Relaxed structures from a DFT study of these cases:
- a Si dangling bond (backed by three N) with As in place of the Si near the interface of Si3N4 on the polar faces of GaN
- a Si dangling bond (backed by three N) near the interface of Si3N4 on the polar faces of GaN

They can include metastable forms and reference structures, such as a clean host or a free molecule. Learned potentials proposed many of the starting structures, and made any amorphous part.

A periodic cell (AsGa75H20N146Si49, charge -1, net moment 1 μB), relaxed in r2SCAN:
291
Lattice="11.4786 0 0 -0.4415 11.4701 0 -0.2932 -0.2245 23.9293" pbc="T T T"
H 7.249 10.298 0.017
N 10.168 1.226 0.432
N 0.041 6.628 0.534
N 9.187 4.402 0.678
N 1.692 0.43 0.829
N 6.996 1.963 0.783
N 3.841 2.712 0.833
N 0.767 3.564 0.83
N 6.138 4.977 0.76
N 2.173 8.855 0.824
N 10.544 9.632 0.775
N 4.305 11.089 0.778
N 3.064 5.774 0.852
N 8.309 7.355 0.919
N 5.269 8.076 0.886
N 7.422 10.401 1.005
Ga 8.741 2.494 1.251
Ga 10.141 7.837 1.345
Ga 9.239 10.97 1.315
Ga 6.535 0.273 1.446
Ga 0.407 1.675 1.356
Ga 5.697 3.167 1.407
Ga 10.954 4.873 1.418
Ga 4.757 6.259 1.412
Ga 1.79 7.027 1.361
Ga 0.846 10.181 1.383
Ga 3.375 0.9 1.455
Ga 2.587 4.086 1.462
Ga 7.853 5.56 1.457
Ga 3.922 9.335 1.49
Ga 7.003 8.612 1.556
N 0.362 1.739 3.331
N 8.8 2.504 3.264
N 10.973 4.83 3.336
N 1.699 7.088 3.345
N 10.112 7.846 3.305
N 9.226 10.937 3.292
N 6.538 0.196 3.397
N 3.479 0.947 3.401
N 5.659 3.258 3.364
N 2.576 4.002 3.402
N 7.88 5.549 3.375
N 4.82 6.315 3.38
N 3.915 9.363 3.407
N 0.821 10.122 3.355
N 7.007 8.612 3.458
Ga 1.686 0.449 3.988
Ga 10.096 1.236 3.988
Ga 7.019 1.995 3.962
Ga 3.906 2.733 4.027
Ga 0.808 3.507 3.998
Ga 9.216 4.266 3.982
Ga 6.109 5.028 4.019
Ga 3.029 5.806 3.984
Ga -0.046 6.6 4.013
Ga 8.358 7.335 4.015
Ga 2.127 8.86 4.019
Ga 10.536 9.646 3.974
Ga 7.463 10.427 4.005
Ga 5.235 8.082 4.056
Ga 4.35 11.156 4.054
N 7.014 1.987 5.932
N 9.222 4.274 5.934
N 3.03 5.804 5.947
N 10.538 9.646 5.935
N 1.696 0.457 5.96
N 10.101 1.223 5.953
N 3.91 2.742 5.978
N 0.818 3.509 5.954
N 6.122 5.032 5.961
N -0.057 6.581 5.959
N 8.35 7.343 5.955
N 5.234 8.095 5.99
N 2.138 8.874 5.968
N 7.461 10.413 5.957
N 4.35 11.159 5.998
Ga 6.568 0.208 6.599
Ga 3.453 0.965 6.622
Ga 0.387 1.73 6.625
Ga 8.771 2.491 6.586
Ga 5.681 3.243 6.593
Ga 2.584 4.023 6.601
Ga 10.987 4.788 6.59
Ga 7.893 5.552 6.564
Ga 4.791 6.299 6.599
Ga 1.719 7.085 6.593
Ga 10.111 7.876 6.598
Ga 7.012 8.624 6.576
Ga 3.902 9.37 6.612
Ga 0.817 10.151 6.622
Ga 9.224 10.911 6.608
N 8.767 2.497 8.541
N 5.675 3.238 8.547
N 11.001 4.791 8.546
N 7.888 5.566 8.503
N 4.796 6.29 8.548
N 1.726 7.09 8.537
N 10.117 7.904 8.55
N 7.005 8.627 8.521
N 6.556 0.195 8.563
N 3.454 0.969 8.581
N 0.398 1.728 8.602
N 2.586 4.019 8.562
N 3.901 9.358 8.554
N 0.828 10.152 8.597
N 9.224 10.91 8.571
Ga 9.214 4.3 9.128
Ga -0.046 6.602 9.137
Ga 8.344 7.355 9.12
Ga 5.243 8.084 9.141
Ga 10.095 1.227 9.197
Ga 7.002 1.978 9.189
Ga 3.907 2.752 9.218
Ga 0.841 3.514 9.243
Ga 6.137 5.019 9.156
Ga 3.022 5.801 9.198
Ga 2.142 8.86 9.224
Ga 7.454 10.397 9.186
Ga 4.328 11.142 9.175
Ga 1.717 0.446 9.29
Ga 10.556 9.679 9.282
N 8.356 7.377 11.039
N 10.075 1.242 11.14
N 9.207 4.34 11.055
N 6.152 4.988 11.109
N 3.016 5.802 11.147
N -0.048 6.636 11.06
N 5.257 8.048 11.081
N 4.287 11.094 11.117
N 7.003 1.959 11.162
N 3.909 2.76 11.18
N 0.838 3.527 11.245
N 2.158 8.833 11.185
N 7.443 10.392 11.156
N 1.737 0.434 11.29
N 10.57 9.743 11.321
Ga 10.971 4.868 11.648
Ga 6.492 0.149 11.713
Ga 8.784 2.563 11.698
Ga 7.881 5.624 11.713
Ga 4.807 6.253 11.704
Ga 10.103 7.901 11.729
Ga 7.01 8.588 11.704
Ga 5.684 3.224 11.777
Ga 1.686 7.052 11.814
Ga 3.943 9.282 11.752
Ga 3.515 0.97 11.858
Ga 0.358 1.714 11.859
Ga 2.611 4.054 11.923
Ga 9.141 10.996 11.868
Ga 0.939 10.104 12.014
H 0.202 1.537 13.398
N 6.104 -0.044 13.541
H 3.899 1.161 13.472
N 8.949 2.947 13.554
N 10.803 5.197 13.585
N 8.091 5.773 13.634
N 5.018 6.099 13.603
N 10.006 7.816 13.632
N 6.992 8.276 13.597
N 1.414 7.121 13.741
N 2.959 4.268 13.801
N 4.069 8.672 13.752
N 9.02 -0.007 13.947
N 5.586 3.14 13.858
H -0.005 4.532 14
N 1.585 9.808 13.97
H 6.556 3.374 14.096
Si 9.159 4.568 14.077
Si 8.409 7.415 14.147
H 4.275 9.612 14.126
Si 5.505 7.604 14.197
Si -0.207 6.832 14.259
H 0.454 2.653 14.441
Si 4.568 4.641 14.35
Si 5.544 1.3 14.53
Si 2.395 8.328 14.486
H 9.32 10.964 14.487
Si 6.953 11.171 14.622
Si 8.819 1.707 14.71
N 0.559 3.387 15.149
N 7.229 1.369 15.259
Si 2.182 3.894 15.265
Si 0.901 10.587 15.256
N 1.519 0.796 15.503
N 9.216 4.326 15.746
N 10.675 10.63 15.679
N 3.371 2.72 15.845
N 4.643 0.429 15.902
N 10.089 1.827 15.909
N 5.703 7.635 15.91
N 8.476 7.852 15.859
N 6.59 10.164 15.931
N -0.371 6.783 16.011
N 4.716 4.817 16.084
Si 10.62 3.446 16.165
N 2.811 8.028 16.177
Si -0.108 0.794 16.274
Si 3.019 1.159 16.28
H 9.103 5.137 16.34
N 1.961 5.242 16.4
Si 7.043 8.581 16.444
Si 9.823 7.583 16.887
Si 4.384 7.914 16.906
N 1.297 10.023 16.902
Si 5.269 10.852 16.917
H 6.412 2.03 17.043
Si 4.543 3.324 16.973
Si 3.459 5.379 17.201
Si 0.506 5.74 17.153
Si -0.356 10.192 17.301
N 4.254 9.561 17.538
N 11.082 4.192 17.607
Si 2.517 9.154 17.604
N 5.699 2.341 17.71
N 2.592 1.34 17.927
N 10.31 8.906 17.938
N -0.146 0.309 18
N 9.42 6.407 18.065
N 4.077 6.681 18.102
N 6.859 0.109 18.171
N 3.505 3.985 18.193
N 7.089 8.756 18.159
H 2.046 0.6 18.343
H 8.758 2.123 18.611
As 7.732 5.962 18.556
N 0.593 6.726 18.593
Si 2.674 2.72 18.933
Si 7.374 10.35 18.881
Si 10.064 3.873 19.039
Si 5.92 1.264 19.147
N 9.638 2.193 19.116
N 8.352 4.398 19.31
N 2.104 8.834 19.334
Si 10.363 0.674 19.418
Si 10.547 6.483 19.375
N 8.982 10.659 19.501
Si 10.109 9.28 19.641
Si 6.504 8.117 19.737
Si 4.277 6.271 19.827
N 4.977 -0.072 19.947
Si 1.597 7.254 19.939
N 1.297 3.016 19.956
N 3.809 2.292 20.123
N 10.92 4.953 20.075
N 5.43 4.89 20.159
N 2.565 5.85 20.266
N 7.48 6.843 20.269
N 9.886 7.752 20.301
N 4.889 7.921 20.273
N 6.637 9.752 20.318
N 6.401 2.466 20.364
Si 7.121 4.031 20.436
N 2.142 0.307 20.504
Si 1.122 4.639 20.609
N -0.03 9.873 20.597
Si 1.717 10.051 20.583
Si 3.775 0.73 20.794
Si 4.898 3.356 20.752
Si 4.78 9.732 20.803
Si 1.13 1.588 21.049
N 10.99 0.927 21.126
H -0.39 10.688 21.111
Si 8.691 7.351 21.462
H 0.16 8.221 21.515
N 0.7 7.357 21.554
N 3.137 9.871 21.673
Si 7.262 10.087 21.917
N 8.366 0.277 22.143
N 7.37 4.29 22.169
N 0.776 4.821 22.316
N 8.207 8.734 22.308
N 4.522 3.63 22.409
N 9.552 6.016 22.358
N 5.529 10.14 22.402
H 7.57 0.813 22.512
N 4.079 0.932 22.469
Si 9.81 1.248 22.502
N 1.678 2.294 22.529
N 10.126 3.025 22.513
H 5.502 6.108 22.555
Si -0.159 6.23 22.65
Si 8.976 4.387 22.835
Si 5.793 4.713 22.943
Si 3.431 2.399 23.044
Si 0.383 3.344 23.04
Si 4.052 10.821 22.961
H 1.937 8.63 23.732
H 10.184 9.394 23.683
H 7.96 7.284 23.837
H 5.014 7.906 23.796

A periodic cell (AsGa75H20N146Si49, charge -2), relaxed in r2SCAN:
291
Lattice="11.4786 0 0 -0.4415 11.4701 0 -0.2932 -0.2245 23.9293" pbc="T T T"
H 7.32 10.237 0.021
N 10.163 1.217 0.427
N 0.071 6.621 0.589
N 9.197 4.402 0.715
N 3.858 2.707 0.811
N 0.777 3.559 0.83
N 6.136 4.979 0.83
N 2.187 8.845 0.835
N 10.556 9.62 0.803
N 4.318 11.074 0.76
N 1.696 0.42 0.851
N 7.001 1.971 0.857
N 3.077 5.767 0.887
N 5.279 8.072 0.909
N 8.311 7.337 0.964
N 7.43 10.392 1.014
Ga 8.755 2.484 1.227
Ga 0.408 1.669 1.327
Ga 9.244 10.96 1.303
Ga 6.537 0.258 1.405
Ga 3.396 0.894 1.411
Ga 5.688 3.165 1.412
Ga 2.6 4.062 1.441
Ga 10.972 4.866 1.421
Ga 4.768 6.259 1.432
Ga 1.807 7.022 1.381
Ga 10.154 7.825 1.351
Ga 0.854 10.167 1.371
Ga 7.855 5.538 1.491
Ga 3.933 9.34 1.484
Ga 7.009 8.611 1.566
N 0.364 1.732 3.324
N 8.812 2.496 3.273
N 10.98 4.822 3.348
N 10.113 7.835 3.322
N 9.229 10.93 3.299
N 6.541 0.182 3.386
N 3.485 0.94 3.385
N 5.655 3.253 3.384
N 2.58 3.99 3.399
N 7.885 5.538 3.411
N 4.822 6.313 3.406
N 1.706 7.082 3.368
N 3.918 9.357 3.411
N 0.825 10.11 3.358
N 7.011 8.603 3.473
Ga 7.021 1.983 3.931
Ga 1.693 0.442 3.96
Ga 10.102 1.228 3.981
Ga 3.905 2.72 4.02
Ga 0.814 3.496 3.985
Ga 9.224 4.252 3.983
Ga 6.106 5.018 4.026
Ga 3.032 5.791 3.98
Ga -0.042 6.592 4.016
Ga 8.36 7.327 4.022
Ga 2.133 8.856 4.018
Ga 10.539 9.639 3.966
Ga 7.463 10.424 3.996
Ga 4.354 11.153 4.04
Ga 5.235 8.079 4.06
N 1.693 0.448 5.947
N 7.011 1.977 5.92
N 0.816 3.499 5.947
N 9.221 4.264 5.938
N 3.025 5.793 5.949
N 10.533 9.638 5.931
N 10.099 1.213 5.952
N 3.903 2.731 5.976
N 6.117 5.023 5.969
N -0.06 6.574 5.965
N 8.347 7.337 5.964
N 5.229 8.089 5.996
N 2.135 8.867 5.97
N 7.458 10.406 5.954
N 4.346 11.152 5.991
Ga 6.563 0.201 6.589
Ga 3.448 0.955 6.615
Ga 0.386 1.72 6.612
Ga 8.765 2.48 6.576
Ga 5.676 3.23 6.583
Ga 2.581 4.011 6.597
Ga 10.987 4.777 6.584
Ga 7.888 5.543 6.559
Ga 4.786 6.29 6.598
Ga 1.719 7.077 6.591
Ga 10.109 7.871 6.598
Ga 7.007 8.62 6.574
Ga 3.897 9.367 6.609
Ga 0.812 10.144 6.611
Ga 9.22 10.901 6.602
N 8.758 2.485 8.53
N 5.663 3.228 8.536
N 10.997 4.78 8.534
N 7.878 5.556 8.495
N 4.787 6.28 8.544
N 1.721 7.081 8.533
N 10.112 7.897 8.545
N 6.995 8.622 8.517
N 3.89 9.351 8.547
N 6.546 0.185 8.552
N 3.445 0.958 8.572
N 0.39 1.718 8.585
N 2.578 4.009 8.556
N 0.815 10.139 8.583
N 9.213 10.896 8.562
Ga 9.208 4.292 9.115
Ga -0.051 6.591 9.131
Ga 8.334 7.347 9.111
Ga 5.231 8.075 9.137
Ga 10.088 1.214 9.185
Ga 6.988 1.97 9.18
Ga 3.896 2.741 9.222
Ga 0.835 3.502 9.239
Ga 6.126 5.006 9.154
Ga 3.013 5.789 9.202
Ga 2.133 8.854 9.224
Ga 7.442 10.392 9.189
Ga 4.318 11.134 9.178
Ga 1.705 0.431 9.279
Ga 10.546 9.673 9.286
N 9.199 4.335 11.031
N -0.058 6.624 11.044
N 8.342 7.371 11.019
N 10.063 1.225 11.118
N 6.982 1.955 11.14
N 6.136 4.975 11.102
N 3.001 5.789 11.144
N 5.237 8.038 11.067
N 4.273 11.087 11.11
N 1.706 0.415 11.249
N 3.889 2.75 11.175
N 0.825 3.514 11.23
N 2.142 8.829 11.177
N 7.422 10.389 11.154
N 10.55 9.734 11.311
Ga 10.962 4.857 11.648
Ga 6.468 0.155 11.722
Ga 8.771 2.55 11.665
Ga 7.869 5.616 11.702
Ga 4.793 6.243 11.708
Ga 10.091 7.885 11.721
Ga 6.992 8.576 11.694
Ga 0.345 1.698 11.85
Ga 5.661 3.208 11.786
Ga 1.673 7.044 11.816
Ga 3.929 9.277 11.759
Ga 3.473 0.952 11.871
Ga 2.593 4.043 11.943
Ga 9.12 10.991 11.883
Ga 0.924 10.097 12.025
H 3.659 1.083 13.437
H 0.218 1.509 13.386
N 8.952 2.931 13.493
N 6.102 0.021 13.551
N 10.803 5.185 13.572
N 8.084 5.761 13.605
N 4.995 6.092 13.598
N 9.998 7.801 13.606
N 6.975 8.253 13.567
N 1.398 7.127 13.723
N 4.056 8.679 13.736
N 2.915 4.273 13.818
N 9.034 -0.018 13.92
N 5.562 3.131 13.871
H -0.015 4.519 14.011
Si 9.156 4.553 14.043
N 1.552 9.818 13.965
H 6.53 3.399 14.091
Si 8.401 7.408 14.137
H 4.262 9.61 14.133
Si 5.493 7.598 14.198
Si -0.218 6.827 14.268
Si 4.524 4.646 14.369
H 0.421 2.659 14.493
Si 2.372 8.335 14.483
H 9.329 10.968 14.486
Si 5.623 1.336 14.619
Si 6.967 11.175 14.618
Si 8.848 1.731 14.699
N 0.523 3.404 15.183
N 7.279 1.377 15.275
Si 2.149 3.9 15.309
Si 0.905 10.612 15.275
N 1.54 0.82 15.526
N 9.199 4.292 15.68
N 10.683 10.664 15.692
N 8.478 7.887 15.814
N 4.661 0.457 15.905
N 10.098 1.827 15.889
N 3.369 2.751 15.871
N 5.7 7.637 15.903
N 6.574 10.153 15.893
N -0.383 6.803 16.001
N 4.677 4.846 16.084
Si 10.57 3.458 16.204
N 2.788 8.034 16.152
Si -0.093 0.827 16.288
Si 3.035 1.191 16.319
H 8.601 4.799 16.353
Si 7.053 8.586 16.443
N 1.893 5.228 16.454
Si 9.806 7.608 16.886
Si 4.367 7.907 16.893
N 1.299 10.052 16.913
Si 5.275 10.839 16.922
Si 4.564 3.349 17.005
H 6.495 2.119 17.122
Si 3.408 5.385 17.215
Si 0.414 5.742 17.199
Si -0.359 10.239 17.33
N 4.242 9.553 17.499
Si 2.509 9.156 17.609
N 5.706 2.347 17.728
N 10.976 4.198 17.655
N 10.308 8.945 17.941
N -0.154 0.385 18.01
N 2.637 1.382 17.969
As 7.586 5.711 18.014
N 9.315 6.487 18.036
N 6.851 0.044 18.149
N 4.011 6.698 18.081
N 7.16 8.747 18.145
N 3.543 4.021 18.225
H 2.116 0.637 18.406
N 0.465 6.744 18.627
Si 7.38 10.309 18.895
Si 2.76 2.756 19.009
Si 9.905 3.932 19.099
Si 5.971 1.187 19.166
N 9.509 2.25 19.183
N 2.086 8.832 19.321
Si 10.315 0.744 19.416
N 8.279 4.614 19.427
Si 10.365 6.495 19.387
N 8.986 10.702 19.49
H 8.541 2.245 19.554
Si 10.099 9.32 19.649
Si 6.612 7.906 19.677
Si 4.236 6.281 19.81
N 4.95 -0.177 19.91
Si 1.519 7.27 19.924
N 1.338 3.043 19.971
N 10.852 4.982 20.113
N 3.917 2.347 20.178
N 5.444 4.974 20.24
N 2.501 5.875 20.23
N 4.915 7.888 20.199
N 9.786 7.809 20.329
N 6.7 9.648 20.329
N 6.54 2.184 20.402
N 2.186 0.326 20.51
Si 1.084 4.666 20.583
Si 7.17 5.227 20.599
N -0.012 9.898 20.584
Si 1.749 10.06 20.585
Si 5.26 3.246 20.743
Si 3.841 0.75 20.762
Si 4.838 9.648 20.766
N 7.366 6.909 20.887
Si 1.158 1.603 21.046
N 11.007 0.965 21.134
H -0.375 10.706 21.105
N 0.676 7.394 21.579
H 0.14 8.262 21.551
H 7.594 1.039 21.704
Si 8.746 7.531 21.669
N 3.146 9.796 21.688
Si 7.301 10.17 21.903
N 8.339 0.395 22.05
N 7.361 4.514 22.241
N 0.787 4.84 22.318
N 4.701 3.525 22.422
N 8.417 9.005 22.448
N 5.558 10.111 22.387
N 4.087 0.885 22.461
Si 9.785 1.295 22.462
N 1.705 2.305 22.537
N 10.117 3.067 22.54
N 9.597 6.103 22.469
H 5.318 6.101 22.683
Si -0.128 6.252 22.67
Si 8.978 4.457 22.866
Si 4.064 10.774 22.913
Si 3.502 2.39 22.993
Si 0.402 3.356 23.027
Si 5.772 4.731 23.004
H 1.956 8.616 23.74
H 10.114 9.384 23.711
H 5.025 7.895 23.818
H 7.944 7.201 23.881

A periodic cell (AsGa75H20N146Si49), relaxed in r2SCAN:
291
Lattice="11.4786 0 0 -0.4415 11.4701 0 -0.2932 -0.2245 23.9293" pbc="T T T"
N 10.163 1.224 0.45
N 0.046 6.62 0.56
N 9.188 4.388 0.701
N 1.682 0.423 0.84
N 7.003 1.945 0.784
N 3.833 2.71 0.84
N 0.767 3.562 0.843
N 6.146 4.965 0.771
N 2.165 8.85 0.833
N 10.541 9.625 0.764
N 4.288 11.089 0.779
N 3.062 5.77 0.862
N 8.311 7.343 0.92
N 5.264 8.07 0.884
N 7.426 10.378 0.98
Ga 8.74 2.489 1.268
Ga 10.146 7.824 1.347
Ga 9.236 10.969 1.315
Ga 6.527 0.253 1.431
Ga 0.408 1.676 1.365
Ga 5.694 3.153 1.401
Ga 10.957 4.864 1.431
Ga 4.76 6.247 1.41
Ga 1.797 7.023 1.378
Ga 0.851 10.178 1.404
Ga 3.366 0.902 1.459
Ga 2.588 4.083 1.472
Ga 7.852 5.546 1.474
Ga 3.917 9.332 1.488
Ga 6.996 8.597 1.554
N 0.361 1.737 3.339
N 8.8 2.497 3.273
N 10.973 4.827 3.347
N 10.111 7.843 3.303
N 9.225 10.929 3.286
N 6.539 0.185 3.384
N 3.476 0.943 3.406
N 5.661 3.249 3.361
N 2.576 3.998 3.411
N 7.883 5.543 3.387
N 4.822 6.309 3.38
N 1.7 7.085 3.356
N 3.915 9.357 3.406
N 0.82 10.118 3.366
N 7.008 8.605 3.454
Ga 1.687 0.448 3.997
Ga 10.098 1.23 3.994
Ga 7.015 1.985 3.96
Ga 3.907 2.729 4.03
Ga 0.81 3.504 4.005
Ga 9.217 4.26 3.99
Ga 6.106 5.02 4.02
Ga 3.033 5.801 3.99
Ga -0.045 6.598 4.02
Ga 8.357 7.33 4.019
Ga 2.13 8.857 4.027
Ga 10.536 9.641 3.979
Ga 7.46 10.42 4.003
Ga 5.234 8.076 4.056
Ga 4.349 11.151 4.052
N 7.013 1.983 5.926
N 9.223 4.271 5.935
N 3.03 5.802 5.949
N 10.535 9.645 5.933
N 1.694 0.455 5.963
N 10.1 1.219 5.952
N 3.909 2.741 5.977
N 0.817 3.507 5.956
N 6.121 5.029 5.958
N -0.058 6.581 5.962
N 8.351 7.343 5.955
N 5.233 8.093 5.987
N 2.137 8.874 5.969
N 7.461 10.412 5.951
N 4.35 11.157 5.994
Ga 6.566 0.206 6.6
Ga 3.454 0.964 6.625
Ga 0.387 1.729 6.63
Ga 8.77 2.488 6.587
Ga 5.68 3.241 6.595
Ga 2.585 4.021 6.607
Ga 10.989 4.786 6.594
Ga 7.89 5.55 6.564
Ga 4.792 6.297 6.603
Ga 1.722 7.084 6.599
Ga 10.112 7.876 6.604
Ga 7.01 8.623 6.577
Ga 3.902 9.369 6.614
Ga 0.816 10.148 6.625
Ga 9.222 10.908 6.612
N 8.769 2.497 8.534
N 5.674 3.24 8.541
N 11.005 4.791 8.541
N 7.889 5.565 8.498
N 4.798 6.29 8.545
N 1.731 7.09 8.536
N 10.122 7.905 8.549
N 7.004 8.63 8.516
N 3.9 9.358 8.549
N 6.555 0.197 8.558
N 3.453 0.97 8.576
N 0.398 1.728 8.597
N 2.587 4.021 8.562
N 0.827 10.148 8.591
N 9.223 10.91 8.567
Ga 9.217 4.301 9.127
Ga -0.039 6.601 9.14
Ga 8.345 7.356 9.117
Ga 5.241 8.085 9.143
Ga 10.095 1.228 9.198
Ga 7.002 1.984 9.188
Ga 3.907 2.752 9.225
Ga 0.845 3.514 9.249
Ga 6.137 5.019 9.161
Ga 3.025 5.802 9.209
Ga 2.144 8.861 9.232
Ga 7.451 10.4 9.189
Ga 4.324 11.143 9.178
Ga 1.715 0.442 9.289
Ga 10.556 9.683 9.287
N 9.216 4.343 11.046
N 8.359 7.382 11.025
N 10.074 1.245 11.135
N 7.004 1.976 11.15
N 6.151 4.992 11.108
N -0.036 6.635 11.055
N 5.253 8.052 11.073
N 4.281 11.099 11.109
N 3.906 2.762 11.178
N 0.842 3.529 11.243
N 3.02 5.805 11.152
N 2.158 8.837 11.188
N 7.435 10.403 11.153
N 1.724 0.428 11.265
N 10.566 9.749 11.314
Ga 6.48 0.172 11.703
Ga 8.787 2.569 11.697
Ga 10.977 4.872 11.657
Ga 7.886 5.625 11.706
Ga 4.812 6.26 11.717
Ga 10.112 7.898 11.718
Ga 7.008 8.59 11.697
Ga 5.677 3.228 11.785
Ga 1.693 7.055 11.832
Ga 3.946 9.289 11.763
Ga 3.493 0.967 11.871
Ga 0.361 1.713 11.859
Ga 2.616 4.058 11.94
Ga 9.134 11.003 11.87
Ga 0.941 10.106 12.024
H 3.718 1.124 13.448
H 0.226 1.521 13.396
N 6.098 0.049 13.527
N 8.971 2.95 13.545
N 10.819 5.202 13.587
N 8.105 5.771 13.611
N 5.026 6.113 13.611
N 10.028 7.815 13.604
N 7.002 8.273 13.573
N 2.955 4.294 13.816
N 1.429 7.13 13.756
N 4.083 8.692 13.751
N 9.027 0 13.927
N 5.579 3.154 13.877
H 0.007 4.534 14.007
N 1.586 9.815 13.98
H 6.551 3.402 14.099
Si 9.173 4.573 14.072
Si 8.428 7.416 14.118
H 4.285 9.626 14.14
Si 5.522 7.618 14.212
Si -0.197 6.842 14.272
Si 4.56 4.67 14.374
H 0.477 2.657 14.473
Si 2.416 8.336 14.504
H 9.309 10.958 14.481
Si 5.601 1.352 14.587
Si 6.948 11.197 14.594
Si 8.845 1.72 14.712
N 0.567 3.404 15.166
N 7.263 1.392 15.277
Si 2.185 3.923 15.29
Si 0.909 10.595 15.274
N 1.516 0.805 15.532
N 9.216 4.327 15.739
N 10.684 10.623 15.704
N 8.506 7.855 15.795
N 4.654 0.459 15.907
N 10.104 1.832 15.914
N 3.373 2.746 15.859
N 5.739 7.652 15.915
N 6.541 10.175 15.852
N -0.378 6.799 16.025
N 4.706 4.849 16.109
Si 10.623 3.456 16.175
N 2.862 8.038 16.193
Si -0.112 0.786 16.304
Si 3.023 1.183 16.291
H 9.075 5.127 16.341
N 1.959 5.265 16.432
Si 7.104 8.627 16.415
Si 9.794 7.606 16.892
Si 4.452 7.928 16.95
N 1.317 10.028 16.918
Si 5.287 10.852 16.909
Si 4.538 3.35 16.996
H 6.419 2.057 17.051
Si 3.458 5.418 17.241
Si 0.492 5.753 17.166
Si -0.338 10.182 17.326
N 11.062 4.207 17.619
Si 2.544 9.152 17.609
N 4.281 9.572 17.581
N 5.698 2.354 17.717
N 2.594 1.367 17.94
N -0.173 0.292 18.032
N 7.326 8.773 18.042
N 10.341 8.897 17.97
N 9.377 6.439 18.081
N 6.861 0.079 18.175
N 3.501 4.008 18.215
N 4.09 6.715 18.164
H 2.061 0.619 18.357
As 7.655 6.046 18.543
H 8.729 2.112 18.626
N 0.574 6.726 18.62
Si 7.348 10.225 18.838
Si 2.648 2.75 18.944
Si 10.007 3.883 19.032
Si 5.942 1.248 19.127
N 9.608 2.187 19.135
N 8.303 4.401 19.246
Si 10.313 0.655 19.437
Si 10.517 6.488 19.371
N 2.114 8.836 19.353
Si 10.074 9.283 19.648
N 8.932 10.637 19.592
N 4.923 -0.03 19.93
N 1.243 3.024 19.948
Si 4.28 6.267 19.886
Si 1.592 7.252 19.953
N 10.865 4.96 20.091
N 3.729 2.344 20.187
N 5.419 4.881 20.193
N 2.539 5.836 20.275
N 7.488 6.676 20.331
N 9.868 7.755 20.348
N 6.512 9.745 20.278
N 6.376 2.458 20.359
Si 7.109 4.036 20.405
N 2.101 0.318 20.493
Si 1.082 4.645 20.599
N 4.861 7.842 20.552
N -0.059 9.862 20.623
Si 1.68 10.062 20.579
Si 6.54 8.015 20.681
Si 3.727 0.766 20.79
Si 4.889 3.349 20.77
Si 4.699 9.795 20.756
Si 1.101 1.603 21.042
N 10.965 0.922 21.15
H -0.409 10.695 21.115
Si 8.721 7.187 21.445
H 0.164 8.23 21.548
N 0.699 7.362 21.587
N 3.089 9.902 21.676
Si 7.126 10.205 21.851
N 7.696 8.491 22.076
N 8.359 0.267 22.212
N 7.384 4.259 22.171
N 0.77 4.816 22.321
N 4.533 3.626 22.437
N 9.572 5.99 22.413
N 5.469 10.224 22.383
N 4.035 0.947 22.471
Si 9.822 1.25 22.513
N 1.658 2.294 22.534
N 10.128 3.016 22.539
H 5.545 6.098 22.586
H 7.619 0.758 22.741
Si -0.132 6.225 22.674
Si 8.972 4.349 22.856
Si 5.814 4.691 22.948
Si 3.412 2.416 23.044
Si 3.99 10.847 22.957
Si 0.383 3.345 23.05
H 1.923 8.622 23.739
H 10.297 9.427 23.674
H 7.924 7.213 23.838
H 5 7.891 23.792
H 6.959 10.04 23.921
